Computed values

Calculations on P21/c Hf0.5Zr0.5O2 co-doped with 12.5% Gd and 6.25% Ce on the cation sublattice, charge-compensated by vacancies on 3.12% of O sites (unstressed, disorder represented by a single Hf13Zr13Gd4Ce2O62 quasirandom cell) with r²SCAN+rVV10 (remark: not checked against measurements) yield a mean electronic dielectric constant of 4.73.